Simulation summary

PBEsol gives ordered Ba0.5Ca0.5TiO3 (P4/mmm) (-1% [001] uniaxial strain) (remark: doubtful) a hole effective mass mh* harmonically averaged over directions of 1.136 mₑ.

PW91 gives a sheet of NaSbBr4 (remark: doubtful) a hole effective mass mh* harmonically averaged over directions of 2.064 mₑ.

PW91 predicts that BGaP2 (P3m1) has a hole effective mass mh* harmonically averaged over directions of 0.319 mₑ, a G_Hill of 75.11 GPa, a modulus of elasticity (Hill average) of 181.5 GPa, a second-order elastic constant C11 of 197.8 GPa and a second-order elastic constant C12 of 48.78 GPa.

PBE predicts that O6Pb2SnTi (Fm-3m) has a hole effective mass mh* harmonically averaged over directions of 0.538 mₑ.